First-principles data

compound; case; method; remark; segregation energy at the most stable site, relative to a substitutional site in bulk Al (negative = favorable segregation) [eV]
Ni at the Σ5 (310)[001] symmetric tilt grain boundary in fcc Al; one solute atom per 1.01 nm²; r2SCAN meta-GGA; "this method missed its lab check; may depend on the cell's size"; -0.93